Simulation summary

Formula & Case & Method & Remark & Result \\
\hline
bare Si(100), with buckled dimers (p(2×2)) & Cl atom (bonded to Mo) of intact adsorbed MoCl5, coverage 0.85 per nm² & r²SCAN ΔSCF on r²SCAN+rVV10 geometries & not checked against measurements; may be in another magnetic state; at best metastable, as a reacted form is lower; less sure, as electrons probably drifted into a level that the hole pulls down & Cl 2p3/2 binding energy shift relative to Cl bonded to H in gas-phase HCl -3.74 eV; final-state relaxation contribution to the Cl 2p3/2 chemical shift from chlorine bonded to hydrogen in the free HCl molecule -3.75 eV \\
bare m-HfO2(001) surface & Cl atom (bonded to Ti; one of 2 alike) of intact adsorbed TiCl4, coverage 0.95 per nm² & HSE06 ΔSCF on r²SCAN+rVV10 geometries & not checked against measurements; the surface is metastable, as it has a lower form; at best metastable, as a reacted form is lower & Cl 2p3/2 binding energy shift relative to Cl bonded to Ti in gas-phase TiCl4 -1.54 eV \\